First-principles data

Compound; Symmetry; Theory; Result
Na2PuSe2S; C2/m, monoclinic; r2SCAN shifted to the HSE06 gap; "refractive index at long wavelengths 2.54; electronic permittivity 6.47; refractive index at 589 nm 2.67; birefringence at long wavelengths 0.369; birefringence at 589 nm 0.177; onset of direct absorption at 1 per μm 1.50 eV"
CsPuS2; R-3m, rhombohedral; r2SCAN+rVV10 shifted to the HSE06 gap; "refractive index at long wavelengths 2.25; electronic permittivity 5.08; refractive index at 589 nm 2.57; birefringence at long wavelengths 0.244; birefringence at 589 nm 0.546; onset of direct absorption at 1 per μm 2.16 eV"
BiMgVO5; P21/c, monoclinic; r2SCAN shifted to the HSE06 gap; "refractive index at long wavelengths 2.08; electronic permittivity 4.32; refractive index at 589 nm 2.14; birefringence at long wavelengths 0.083; birefringence at 589 nm 0.099; Abbe number 22"
Fr2RbCoF6; Immm, orthorhombic; r2SCAN+U shifted to the HSE06 gap; "refractive index at long wavelengths 1.57; electronic permittivity 2.46; refractive index at 589 nm 1.58; Abbe number 51; onset of direct absorption at 1 per μm 4.24 eV; calculated onset above band gap 0.18 eV"
TlFe(SeO4)2; R-3, rhombohedral; r2SCAN+U shifted to the HSE06 gap; "refractive index at long wavelengths 1.89; electronic permittivity 3.58; refractive index at 589 nm 1.95; birefringence at long wavelengths 0.009; birefringence at 589 nm 0.012; Abbe number 20"
K2Cd2Te2S; C2/m; r2SCAN+rVV10 shifted to the HSE06 gap; "refractive index at long wavelengths 2.35; electronic permittivity 5.51; refractive index at 589 nm 2.58; birefringence at long wavelengths 0.097; birefringence at 589 nm 0.169; onset of direct absorption at 1 per μm 2.50 eV"
Ba2CuF6; C2/m, monoclinic; r2SCAN shifted to the HSE06 gap; "refractive index at long wavelengths 1.55; electronic permittivity 2.41; refractive index at 589 nm 1.56; birefringence at long wavelengths 0.022; birefringence at 589 nm 0.023; Abbe number 96"
Li2NpS3; C2/m, monoclinic; r2SCAN shifted to the HSE06 gap; "refractive index at long wavelengths 2.37; electronic permittivity 5.62; refractive index at 589 nm 2.54; birefringence at long wavelengths 0.130; birefringence at 589 nm 0.192; onset of direct absorption at 1 per μm 2.62 eV"
Na8Sb2Se; Immm, orthorhombic; r2SCAN+rVV10 shifted to the HSE06 gap; "refractive index at long wavelengths 2.61; electronic permittivity 6.80; refractive index at 589 nm 3.04; birefringence at long wavelengths 0.114; birefringence at 589 nm 0.103; onset of direct absorption at 1 per μm 1.23 eV"
KBeScSe3; Cmcm, orthorhombic; r2SCAN shifted to the HSE06 gap; "refractive index at long wavelengths 2.34; electronic permittivity 5.49; refractive index at 589 nm 2.52; birefringence at long wavelengths 0.192; birefringence at 589 nm 0.318; onset of direct absorption at 1 per μm 2.61 eV"
FrCeZnSe3; Cmcm; r2SCAN+rVV10 shifted to the HSE06 gap; "refractive index at long wavelengths 2.11; electronic permittivity 4.46; refractive index at 589 nm 2.18; birefringence at long wavelengths 0.091; birefringence at 589 nm 0.105; Abbe number 24"
LaAuS2; P21/m, monoclinic; r2SCAN+rVV10 shifted to the HSE06 gap; "refractive index at long wavelengths 2.52; electronic permittivity 6.34; refractive index at 589 nm 2.76; birefringence at long wavelengths 0.302; birefringence at 589 nm 0.451; onset of direct absorption at 1 per μm 2.43 eV"
FrCm(SO4)2; P-3; r2SCAN shifted to the HSE06 gap; "refractive index at long wavelengths 1.55; electronic permittivity 2.40; refractive index at 589 nm 1.56; birefringence at long wavelengths 0.013; birefringence at 589 nm 0.014; Abbe number 83"
Cs3PaSe8; I-42m; r2SCAN+rVV10 shifted to the HSE06 gap; "refractive index at long wavelengths 2.28; electronic permittivity 5.22; refractive index at 589 nm 2.55; birefringence at long wavelengths 0.267; birefringence at 589 nm 0.296; onset of direct absorption at 1 per μm 2.35 eV"
RbLiHg2Cl6; R-3, rhombohedral; r2SCAN+rVV10 shifted to the HSE06 gap; "refractive index at long wavelengths 1.77; electronic permittivity 3.12; refractive index at 589 nm 1.81; birefringence at long wavelengths 0.041; birefringence at 589 nm 0.048; Abbe number 26"
Rb3KLi2Bi2; P3m1, trigonal; r2SCAN+rVV10 shifted to the HSE06 gap; "refractive index at long wavelengths 2.74; electronic permittivity 7.52; refractive index at 589 nm 3.15; birefringence at long wavelengths 0.177; birefringence at 589 nm 0.363; onset of direct absorption at 1 per μm 0.77 eV"